Calculations on hexagonal CoCu (P-6m2) with SevenNet-l3i5 (machine-learned potential) yield a wavenumber of the lowest-lying optical phonon at the Brillouin zone centre (negative if imaginary) of 125.4 1/cm. Calculations on tetragonal HfZrN$_{2}$ (P4/mmm) with PBE yield a wavenumber of the lowest-lying optical phonon at the Brillouin zone centre (negative if imaginary) of 171.4 1/cm. Calculations on InBP2 (R3m) with PBEsol yield a wavenumber of the lowest-lying optical phonon at the Brillouin zone centre (negative if imaginary) of 81.84 1/cm. With PBEsol, we obtain for tetragonal RuFe$_{2}$Ni (P4/mmm) a wavenumber of the lowest-lying optical phonon at the Brillouin zone centre (negative if imaginary) of 173.1 1/cm. With PBE, we obtain for Ni2GeSi (P21/m) a wavenumber of the lowest-lying optical phonon at the Brillouin zone centre (negative if imaginary) of 132.5 1/cm. Calculations on monoclinic SnGe$_{2}$SeTe$_{2}$ (Cm) with PET-OMat-S (machine-learned potential) yield a wavenumber of the lowest-lying optical phonon at the Brillouin zone centre (negative if imaginary) of 49.99 1/cm. With PBEsol, we obtain for SnSi2Ge3 (I-4m2) a wavenumber of the lowest-lying optical phonon at the Brillouin zone centre (negative if imaginary) of 59.10 1/cm. Calculations on trigonal Sn$_{4}$SeS$_{7}$ (P3m1) with MACE-MPA-0+D3(BJ) (machine-learned potential) yield a wavenumber of the lowest-lying optical phonon at the Brillouin zone centre (negative if imaginary) of 70.01 1/cm. With PBEsol, we obtain for GaAl4P2Sb3 (R3m) a wavenumber of the lowest-lying optical phonon at the Brillouin zone centre (negative if imaginary) of 38.81 1/cm. With PET-OMAD-S (machine-learned potential), we obtain for orthorhombic LiB$_{2}$C$_{4}$ (Amm2) a wavenumber of the lowest-lying optical phonon at the Brillouin zone centre (negative if imaginary) of 241.1 1/cm. Calculations on trigonal CoPtCu (P3m1) with EAM (force field) yield a wavenumber of the lowest-lying optical phonon at the Brillouin zone centre (negative if imaginary) of 75.39 1/cm. Calculations on MoGeSi (I4mm) with LDA yield a wavenumber of the lowest-lying optical phonon at the Brillouin zone centre (negative if imaginary) of 198.3 1/cm. Calculations on AgCu4Al5 (Cm) with SevenNet-0 (machine-learned potential) yield a wavenumber of the lowest-lying optical phonon at the Brillouin zone centre (negative if imaginary) of 63.28 1/cm. Calculations on monoclinic In$_{2}$SeS (C2/m) with PBE+D3(BJ) yield a wavenumber of the lowest-lying optical phonon at the Brillouin zone centre (negative if imaginary) of 41.25 1/cm. Calculations on orthorhombic Ag$_{2}$CuSn (Pmn2$_{1}$) with PET-OMat-S (machine-learned potential) yield a wavenumber of the lowest-lying optical phonon at the Brillouin zone centre (negative if imaginary) of 54.60 1/cm. Calculations on orthorhombic Ti$_{2}$GaAl (Pmmm) with r²SCAN yield a wavenumber of the lowest-lying optical phonon at the Brillouin zone centre (negative if imaginary) of 153.9 1/cm.